Simulation summary

1. HgZn2Se3 (#9): r2SCAN+rVV10 energy spacing of the two uppermost valence bands 0.00 eV
2. C6H15Cl2N (#2): r2SCAN+rVV10 m*h,a 1.1 m_e, hole effective mass at 2° from the b axis 12 m_e
3. CoZr2S4 (#8): r2SCAN C46 -13.2 GPa
4. CaFe4B4 (P42/n): r2SCAN C11 286 GPa, C12 102 GPa, C13 46.6 GPa, C33 469 GPa, C44 120 GPa, C66 126 GPa
5. ordered Au3In0.5Ga0.5 (#123): r2SCAN ⟨V_Bader⟩(Au) 19.0 Å³, ⟨V_Bader⟩(In) 15.4 Å³, ⟨V_Bader⟩(Ga) 13.2 Å³
6. LaScAu4In2 (#166): r2SCAN avg. Bader charge (La) 1.61 e, avg. Bader charge (Sc) 1.67 e, avg. Bader charge (Au) -1.05 e, avg. Bader charge (In) 0.45 e
7. LaWN3 (P4mm): r2SCAN lanthanum 5d density of states at the Fermi energy per eV per lanthanum atom 0.020, lanthanum 4f density of states at the Fermi energy per eV per lanthanum atom 0.016, tungsten 5d density of states at the Fermi energy per eV per tungsten atom 0.040, nitrogen 2p density of states at the Fermi energy per eV per nitrogen atom 0.072
8. Rb2Al2SnSi (#99): r2SCAN ħω_p (intraband, unscreened) 2.48 eV, lowest bare plasma energy over all polarisations 0.21 eV, lowest bulk plasmon energy 9.77 eV, αs (opaque sample) 60 %, luminous transmittance of a 10 nm thick film 29 %, spectral extent of optical hyperbolicity 0.37 eV